Simulation summary

formula  system  functional  remark  TS energy vs. gas-phase reactant [eV]
the reaction Ru(cymene)(tmm)* → Ru(tmm)* + cymene* on Ru(0001) precovered with 1.9 tmm per nm²  1.59 nm² cell, cymene: p-cymene, tmm: trimethylenemethane  RPBE//rev-vdW-DF2  DFT didn't follow the whole path  2.56